Computed values

Calculations on the transition state of the gas-phase protolysis Cu(P(CH3)3)Cp + HI → Cu(P(CH3)3)I + CpH (singlet PES) with ωB97X-D3(BJ) yield a breaking copper–carbon bond distance of 2.14 Å, a bond order (Mayer) of the Cu–C bond undergoing cleavage of 1.03, a breaking hydrogen–iodine bond distance of 1.67 Å, a bond order (Mayer) of the H–I bond undergoing cleavage of 0.81, an interatomic distance R(Cu-I) of the incipient bond of 3.38 Å and a Mayer's bond order for the nascent copper-iodine bond of 0.05.